Calculations on the gas-phase protolysis Ni(Me-amd)2 + HI → Ni(Me-amd)I + HMe-amd (HMe-amd: N,N'-dimethylacetamidine, Me-amd: N,N'-dimethylacetamidinate) with ωB97X-D3(BJ) yield an interatomic distance R(Ni-I) of the newly created bond in the first product of 2.44 Å, a MBO(Ni–I) for the new bond in the first product of 1.06, a q_Hirshfeld(Ni) in product 1 of 0.31 e, a distance between the newly bonded H and N atoms in the second product of 1.00 Å and a Mayer bond order (MBO) of the newly formed H–N bond in the second product of 0.97.